| crystal | case | functional | remark | segregation energy from a substitutional site in bulk RuAl (negative if bound) (most stable site) [eV] |
|---|---|---|---|---|
| W replacing Al at the coincidence heterointerface of RuAl(110) and the N-terminated (111) face of TiN | 1 solute per 1.64 nm², 13:21 surface unit cell match, twist angle 11.3°, TiN strain 1.7% and -1.2% | RPBE | not checked against measurements; an idealized interface, with no sites tried inside the TiN | 0.03 |
| W substituting for Al at the Σ5 (210)[001] symmetric tilt grain boundary in RuAl with the CsCl structure | one solute per 1.19 nm² of boundary area | RPBE | not checked against measurements | 0.12 |